First-principles data

## amorphous TiSi2O6, one H2 molecule, at one cell's lowest site, centred 3.13 Å from the nearest atom of the undisturbed glass, closest contact H to O 2.84 Å, at rest
r²SCAN+rVV10 results
remark: a learned potential made the glass
guest harm. vib. freq. (highest, glass fixed): 4340 1/cm
2nd highest harmonic frequency of the guest (host atoms fixed): 260 1/cm
3rd highest harmonic frequency from the guest-only partial Hessian: 240 1/cm
guest harm. vib. freq. (4th highest, glass fixed): 210 1/cm
guest harm. vib. freq. (5th highest, glass fixed): 130 1/cm

## LuGa3 in Pm-3m, No. 221, r2SCAN-relaxed structure
PBEsol results
ρ₀λ product (constant mean free path approximation): 9.12 ×10⁻¹⁶ Ω m²

## LuNiPb in P-62m, r2SCAN structure
HSE06 results
ρ₀λ product along a (constant mean free path approximation): 54.2 ×10⁻¹⁶ Ω m²
resistivity–mean free path product for transport along c, constant-λ approximation: 10.8 ×10⁻¹⁶ Ω m²
product of bulk resistivity and electron mean free path ρ_0λ (constant λ, conductivity averaged over directions): 23.2 ×10⁻¹⁶ Ω m²

## amorphous InGaZnO4 cooled from the melt at 3 K/ps, O atom (neighbours Zn at 1.88 Å (which has 4 O), Ga at 1.91 Å (5 O), In at 2.09 Å (6 O)), defect-free, melt-quenched sample 3, broadened by 1 eV, energy scale aligned to the experimental peak of ZnO
r²SCAN with half a core hole results
remark: such values missed their lab check; a learned potential made the glass
E_onset (O K-edge, σ = 0.25 Mb): 531.88 eV
O K-edge absorption centroid position in the 528–548 eV window: 538.87 eV
position of the 1st of 2 absorption peaks at the O K edge: 534.5 eV
photon energy of O K-edge absorption peak 2 of 2: 536.8 eV

## amorphous multicomponent oxide with In, Ga and Zn cations in a mole ratio of 1:3:2, Zn atom (bonded to 4 O; 3.43 Å from the defect) at an O vacancy holding two H (charge +2; as one H on metal and a hydroxyl; the missing O was bonded to 2 In, 1 Ga and 1 Zn; nearest metals Ga at 1.7 Å, In at 2.2 Å, Zn at 2.6 Å, In at 2.7 Å and Ga at 3.7 Å)
r2SCAN results
remark: such values missed their lab check; a learned potential made the glass
⁶⁷Zn quadrupolar coupling constant C_Q: 32.5 MHz
EFG asymmetry parameter η: 0.30

## CsCl-type ruthenium aluminide
r²SCAN + spin-orbit coupling + Boltzmann transport results
remark: the same calculation in r2SCAN missed its lab check
phonon-limited electrical resistivity at 295 K: 6.94 micro-ohm cm
phonon-limited electrical resistivity at 373 K: 8.99 micro-ohm cm
phonon-limited electrical resistivity at 673 K: 16.7 micro-ohm cm

## antipolar orthorhombic Pbca ZrO2 with a scandium cation fraction of 6.25% and a compensating oxygen-vacancy concentration of 1.56% of O sites, -1% biaxial strain relative to the polar phase's (001) plane, lowest-energy orientation for this phase, one Zr30Sc2O63 SQS cell
r2SCAN results
remark: not checked against measurements
computed band-gap energy (counting any defect levels): 3.9 eV

## aqueous complexation reaction [Ce(H2O)8]³⁺ + Cl⁻ = [CeCl(H2O)7]²⁺ + H2O
PBE0-D3(BJ)/SMD//B3LYP-D4 with 12 explicit outer waters results
remark: the same calculation in ωB97M-V/SMD missed its lab check; the method's mean absolute error on like measurements is 2.2 log units
lg K for complex formation at 25 °C: -2.3

## an O vacancy holding two H in amorphous In-Ga oxide (In:Ga = 2:1)
HSE06 results
remark: a learned potential made the glass; not checked against measurements; in r2SCAN it would probably ionise first at most sites
SD over sites of the lowest one-hop barrier, H moving among the metal atoms, q = 0: 0.48 eV

## H-H bond scission in adsorbed H2 to give 2 H* on Ru(10-15) precovered by 11.8 O nm⁻², supercell area of 1.35 nm²
rev-vdW-DF2 results
remark: this method missed its lab check on clean surfaces' barriers; the search may have missed a lower arrangement of the layer; no saddle, and the path may rise further
proposed-path barrier height above the adsorbed initial state: 0.10 eV
energy of the highest point on the proposed reaction path with respect to the isolated adsorbed products: 0.01 eV
E_max of the proposed path vs. gas-phase reactant: -0.24 eV

## Si(001)-(2×1)-H surface with the in-plane lattice strained −1.5% from its unstrained value, neutral Ge atom on Si's site, 2.29 nm² supercell
HSE06-D3(BJ)//r²SCAN+rVV10 results
remark: r2SCAN+rVV10 missed its lab check
ΔE(9→top), negative when favorable: 0.08 eV
segregation energy from layer 9 to layer 2, negative if favorable: -0.01 eV
third-layer segregation energy between the dimer rows, referenced to the ninth layer, negative if favourable: -0.03 eV
energy of the atom in the third layer under a dimer row relative to the ninth layer: 0.03 eV
segregation energy to the 4th atomic layer from the 9th, between the dimer rows (negative = energetically favored): -0.03 eV
E_seg(9→4), site below a dimer row, negative = favourable: 0.04 eV

## Al(CH3)3Br* + ScBr2* → Al(CH3)2Br* + Sc(CH3)Br2* on Al3Sc(111) (Al/Sc termination)
rev-vdW-DF2 results
remark: this method missed its lab check; an adsorbate has partly split; the saddle is only one stage's, and another may be higher; DFT didn't follow the whole path
activation energy E_a (reference: reactants adsorbed separately): 0.22 eV

## an O vacancy near the interface of amorphous HfO2 on amorphous InGa3Zn2O8, 0.7 Å into the amorphous InGa3Zn2O8 from interface 2, at a site bonded to 1 Ga + 1 Hf + 1 Zn
HISS results
remark: one site in one model; a metastable level in HSE06; the glass itself may hold the carrier; the same calculation in HSE06 missed its lab check
ε(+1/0) − E_VBM, a-InGa3Zn2O8: 3.18 eV

## MnP-type NiSi(010) / 4 atomic planes of bcc Ta(110) / bcc W(110) junction, stacking sequence from the bottom, 3:11:12 surface-cell match, coherency strain at most 0.9%, relative azimuthal rotation of close-packed rows between neighbours 7° then 29°
PBEsol + Landauer transport results
remark: the same calculation in r2SCAN missed its lab check on sharp joins of pure metals; an idealized interface; a lower structure may exist
specific resistance: 3.16 fΩ m²
mean electron reflection coefficient for incidence from the bottom NiSi layer: 61.8 %
R̄ (incident from top W): 75.6 %
Landauer conductance per unit area: 0.2175 ×10¹⁵ S/m²

## (1 0 11)[010] symmetric tilt GB in C11b-structure WSi2
r²SCAN + Landauer transport results
remark: this method missed its lab check on pure metals' clean boundaries; sensitive to the cell, as the crystal has few channels; may not be converged
specific resistance: 9.60 fΩ m²
mean electron reflection probability: 58.1 %
Landauer conductance per unit area: 0.06051 ×10¹⁵ S/m²

## hydroxylated β-Ga2O3(010), with 5.8 terminal OH and 5.8 bridging OH per nm², reaction O-H* + InMe2(dmp) → O-InMe(dmp)* + CH4 (first ligand exchange; dmp = 3-dimethylaminopropyl), 1.37 nm² cell
HSE06-D3(BJ)//r²SCAN+rVV10 results
remark: not checked against measurements
E_ads before reaction (negative = bound): -0.92 eV
reaction energy at the most stable site found, from separated reactants to separated products: -1.70 eV

## Al-doped 3C-SiC (F-43m) with 3.7% of the Si sites substituted (1.8×10²¹ cm⁻³), periodic neutral impurities, r2SCAN lattice of the undoped host, spin-orbit coupling neglected
r2SCAN results
remark: not checked against measurements
valence-band shift ΔE_v relative to the undoped crystal, aligned at the host cores: 0.130 eV
fraction of spectral weight preserved at the valence band edge: 87 %
Al character of the VBM: 3.3 %
energy shift of the bottom of the conduction band on doping, with the cores of the host atoms lined up: 0.084 eV
conduction-band-edge spectral weight after doping: 99 %
atom-projected weight of Al at the conduction band edge E_C: 1.7 %

## interstitial Sb in amorphous InGaZnO4, charge q = +5, average of all cells
r2SCAN results
remark: not checked against measurements; a learned potential made the glass; a saddle is unconfirmed; a lower path may be missing
barrier to diffuse 10 Å from its lowest-energy site: 5.57 eV

## zinc-blende AlAs in F-43m, Zn on Al's site, charge -1, no free-carrier scattering
r²SCAN + T-matrix and Boltzmann transport results
remark: this method missed its lab check on dopants that give free carriers; the defect's scattering is probably a little low
defect density required to reduce the lattice thermal conductivity by 10% at 300 K: 5.9e+18 cm^-3
defect density required to reduce the lattice thermal conductivity by 50% at 300 K: 9.2e+19 cm^-3

## Zr5Pb3Te in P63/mcm, No. 193, r2SCAN-relaxed structure
LAK + Boltzmann transport with a constant mean free path results
remark: the same calculation in r2SCAN missed its lab check
low-field ordinary Hall constant at 295 K for a field applied along the a direction (positive if hole-like): 20.3 ×10⁻¹⁰ m³/C
ordinary Hall coefficient R_0 in the low-field limit (T = 295 K, H ∥ c, negative for electrons): -21.6 ×10⁻¹⁰ m³/C
ordinary ⟨R_H⟩ (295 K, B → 0, orientation average): 6.33 ×10⁻¹⁰ m³/C

## the gas-phase ion-pair formation e⁻ + InCl2Br → InCl2⁺ + Br⁻ + e⁻
r²SCAN-D4//ωB97X-D3(BJ) results
remark: not checked against measurements
thermochemical threshold at 0 K: 8.06 eV

## the gas-phase dissociation SiCl2(SH)⁺ → SiCl2 + SH⁺
ωB97M-V//ωB97X-D3(BJ) results
remark: not checked against measurements
0 K dissociation energy: 4.97 eV

## alpha-quartz SiO2 in P3221, Al on Si's site next to B on Si's site, charge -1, spin 1/2, about C1 symmetry, nucleus: Si with 4 O at 1.60 to 1.62 Å, 3.61 Å from the atom with the most spin
DD-PBE0 on HSE06 geometries results
remark: HSE06, which gave the structure, may spread the hole too far; the isotropic part lacks core polarization
Si-29 contact hyperfine constant: 0.32 MHz
anisotropic part b of the silicon-29 hyperfine interaction (where A∥ = a + 2b): -0.57 MHz

## gas-phase reaction Si3H8 + H2O → SiH2(SiH3)(OH) + SiH4
PBE0-D3(BJ) results
magnitude of the imaginary frequency at the transition state: 429 1/cm
r‡(O···H), breaking: 1.051 Å
internuclear distance of the partially broken Si-Si bond in the activated complex: 2.855 Å
internuclear distance of the partially formed Si-H bond in the activated complex: 2.113 Å
internuclear distance of the partially formed Si-O bond in the activated complex: 1.852 Å